First-principles data

monoclinic SnGeSi2O8 (space group P2/m, monoclinic) was studied in DFT (PBE), where its energy of formation equals -2.03 eV/atom.
tetragonal ZnAgMn6N2 (space group P4/mmm, tetragonal) was studied in RPBE (remark: doubtful: it includes the strain energy of another functional's geometry), where its energy of formation equals -0.11 eV/atom.